Computed values

PBEsol ΔSCF on r2SCAN geometries run on α-Al₂O₃ (R3̄c), substitutional sulfur impurity at the oxygen site, charge 0, atom: Al with 5 O at 1.80 to 2.07 Å and 1 S at 2.10 Å, 2.1 Å from the defect (remark: such values missed their lab check, which had only other elements) finished: change in aluminum 2p binding energy from its perfect-crystal value = -0.48 eV
r2SCAN+rVV10 run on monoclinic (P21/c) ZrO2 with La on 6.25% of the cation sites and Ta on 6.25% of the cation sites, clamped to the polar phase's (001) plane at +2% biaxial strain, in its own lowest orientation, one quasi-random Zr28La2Ta2O64 cell (remark: not checked against measurements) finished: tr(ε^S)/3 (static, relative) = 21.7, out-of-plane static dielectric constant at constant strain, long and twofold axes lying in the film plane = 25.2, mean high-frequency relative permittivity = 4.87, smallest principal static relative permittivity, strain-clamped = 17.5, intermediate principal static dielectric constant at constant strain = 21.8, ε_max^S (static, largest principal value) = 25.8
r2SCAN-D4//ωB97X-D3(BJ) run on pre-reactive complex of the abstraction AlH(CH₃)₂ + Cl → AlH(CH₂)(CH₃) + HCl in the gas phase, doublet (remark: not checked against measurements) finished: H(298 K) − ΣH(free reactants, 298 K) = -218.1 kJ mol⁻¹
r2SCAN run on amorphous In-Ga-Zn oxide (In:Ga:Zn = 1:2:1), O atom (bonded to 1 In, 2 Ga and 1 Zn; 3.87 Å from the defect) at an O vacancy holding one H (charge -1; as H on metal; the missing O was bonded to 3 Ga; nearest metals Ga at 1.4 Å, Zn at 2.0 Å, Ga at 2.3 Å, Zn at 3.0 Å and Ga at 3.2 Å) (remark: not checked against measurements; a learned potential made the glass; metals trap two of the electrons, and in HSE06 such forms are almost never as stable as charge +1; without the cell's charged background, about 0.2 eV higher per unit of positive charge; with the core hole its sign may differ) finished: O 1s binding energy shift in the initial-state approximation, relative to the O mean in the pristine film = -0.19 eV, ΔE_B(O 1s, initial state) with respect to the same site in the defect-free cell = 0.04 eV
DD-RSH-CAM run on zinc-blende GaP (F-43m), Sn on P's site finished: shortest Sn–Ga bond length, q = +1 = 2.51 Å, Sn dopant offset from the lattice site at q = +1 = 0.09 Å, shortest Sn–Ga bond length, q = 0 = 2.50 Å, Sn dopant offset from the lattice site at q = 0 = 0.03 Å, shortest Sn–Ga bond length, q = -1 = 2.50 Å, Sn dopant offset from the lattice site at q = -1 = 0.02 Å
r2SCAN on r2SCAN+rVV10 geometries run on borophosphosilicate glass with three B and two P to 14 Si (modelled as Si28B6P4O75), reaction Si-O + NH3 → Si-NH2 + H-O of one molecule with one Si-O bond, at one 1.61 Å bond picked as typical, with the attacked Si bonded to 4 O, and the leaving O to 2 Si at an angle of 150° to the bond (remark: the same calculation in r2SCAN+rVV10 missed its lab check on reaction energies; the glass is a bond-switching model) finished: ΔE_rxn (vs. free molecule + empty glass, negative = favourable) = 1.14 eV
PBE0-D3(BJ)/SMD//B3LYP-D4 run on aqueous etch step in which H2O, aided by the H₂PO₄⁻ ion, breaks the Si-O bond of the SiO₂ model cluster SiF₃-OSi(OH)₃, 3 further explicit waters, etchant at 1 mol/L, associative path (remark: this method missed its lab check; the change with temperature is unreliable; a lower path may exist) finished: log₁₀(k_TST/s⁻¹) per bond (80 °C, [etchant] = 1 M) = 5.7, log₁₀(k_TST/s⁻¹) per bond (160 °C, [etchant] = 1 M) = 7.0
r2SCAN run on amorphous indium gallium zinc oxide with an atomic ratio of In:Ga:Zn = 10:1:1, 6 Ga atoms, defect-free, quenched sample 3 (remark: such values missed their lab check; a learned potential made the glass) finished: ⁷¹Ga C_Q magnitude averaged over all sites = 11.9 MHz, mean absolute ⁷¹Ga quadrupolar coupling constant C_Q over the 3 sites coordinated by 5 O atoms = 11.0 MHz
ωB97X-D3(BJ) run on gaseous Fe(CO)4(CNMe), name: tetracarbonyl(methyl isocyanide)iron finished: shortest center-to-ligand Fe-C distance = 1.800 Å, maximum Fe–C distance (central atom to ligand) = 1.873 Å, minimum C-Fe-C angle = 89 deg, largest carbon–iron–carbon bond angle = 180 deg
r2SCAN-D4//PBE0-D3(BJ) run on the gas-phase reaction CoI2 + H2 → CoHI + HI (remark: not checked against measurements; the saddle lies below the separated products; spin-orbit coupling is treated only roughly; oxidative addition wasn't searched) finished: ΔH‡ (298 K), one step, relative to separated reactants = 139.2 kJ mol⁻¹
r2SCAN+rVV10 run on tetragonal (P42/nmc) phase of Hf₀.₅Zr₀.₅O₂ doped with Mg on 3.12% of cation sites, with 1.56% of the O sites vacant for charge compensation, clamped to the polar phase's (111) plane at 0% biaxial strain, in its own lowest orientation, one quasi-random Zr16Hf15MgO63 cell finished: mean Mg charge state from Bader partitioning, positive for electron loss = 1.77 e, mean Hf charge state from Bader partitioning, positive for electron loss = 2.73 e, mean Zr charge state from Bader partitioning, positive for electron loss = 2.70 e, mean O charge state from Bader partitioning, positive for electron loss = -1.36 e
r2SCAN-D4//PBE0-D3(BJ) run on gas-phase reaction B(tBu)Cl2 → BHCl2 + Me2C=CH2 (remark: not checked against measurements) finished: enthalpy change of the reaction at 298 K = 117.9 kJ mol⁻¹